Simulation summary

compound & space group & case & theory & result \\
\hline
Na2H2Cl3F & Pm & - & DFT-PBEsol & energy of mixing from NaHF2 and NaHCl2 in the Pnnm structure 20.93 meV/atom \\
Rb2NaRhBr6 & - & (10-10) film, about 13 Å thick (on the ordered crystal's own axes) & DFT (LDA) & electron affinity 3.90 eV \\
Nb$_{3}$Ta$_{2}$N$_{5}$ & Cm & - & MACE-MPA-0 (machine-learned potential) & bulk modulus 406 GPa \\
Mg$_{2}$FeRh$_{4}$Ge & P4/mmm & - & PBEsol+DMFT & largest lasting moment of a d shell in the paramagnet 3.047 μB; largest instantaneous moment of a d shell 3.161 μB \\